DFT results

When the band of the bend of OH bonded to Si (the lower in wavenumber of 2 such; one mode per cell) at the reacting site after the step O-H* + SiMe3(NMe2) → O-SiMe2(NMe2)* + CH4 on amorphous SiO2 with 4.1 OH per nm² (1.5 nm² cell) is calculated with PBEsol (remark: not checked against measurements; one small patch, and a learned potential made the glass; the product may have lower forms; rough, from few k-points), the total in-plane IR intensity per cell (both components added) is 10 km/mol. When the band of the Si-Cl stretch of Cl bonded to Si (one mode per cell) at the reacting site before the step SiH2Cl* → SiH* + HCl(g) (at two bonded surface atoms (Si-SiH2Cl and Si-H)) on otherwise H-passivated (110) surface of Si (1.3 nm² cell) is calculated with rev-vdW-DF2 (remark: not checked against measurements), the surface-normal component of the infrared intensity per cell is 25 km/mol. We ran r2SCAN+rVV10 on the band of the bend of NH bonded to two Si (mixed with the antisymmetric Si-N stretch of NH bonded to two Si; 9 modes per cell) on β-Si3N4(0001) with 6.0 Cl and 6.0 NH per nm² (1.5 nm² cell) (remark: not checked against measurements) and found that its surface-normal component of the infrared intensity per cell is 110 km/mol. When the band of the bend of OH bonded to two Hf (mixed with the Hf-O stretch of OH bonded to two Hf; the 4th highest in wavenumber of 5 such; one mode per cell) at the reacting site after the step O-H* + HfCl4 → O-HfCl3* + HCl on hydroxylated monoclinic HfO2(-111), with 2.3 terminal OH and 2.3 bridging OH per nm² (1.3 nm² cell) is calculated with PBEsol (remark: not checked against measurements; the product may have lower forms; less sure, as it couples to atoms that were held; rough, from few k-points), the total in-plane IR intensity per cell (both components added) is 84 km/mol.